{"formula": "Ca₂PdAuAl₄", "sg": "Amm2, #38", "xc": "r²SCAN", "density of states at the Fermi energy [per eV per atom]": 0.36}